interstitial-type O defect near the boundary of non-crystalline HfO$_{2}$ on non-crystalline Al$_{2}$O$_{3}$, 4.9 Å into the amorphous Al2O3 from interface 1, bonded to 2 Al + 1 O at charge 0, bonded to 3 Al at charge -2 / TASK (remark: one site in one model; shallow levels aren't counted; the defect moves or rebonds away from this site; its depth differs with its charge) / stable charge with the Fermi level at the VBM of amorphous HfO2: 0.00 e / stable charge with the Fermi level at the CBM of amorphous HfO2: -2 e
O vacancy with Mg in place of Hf beside it near the interface of amorphous HfO2 on amorphous SiO2, 0.3 Å into the amorphous HfO2 from interface 1 / r2SCAN meta-GGA (remark: one site in one model; shallow levels aren't counted) / stable charge with the Fermi level at the VBM of amorphous HfO2: 0.00 e / stable charge with the Fermi level at the CBM of amorphous HfO2: -2 e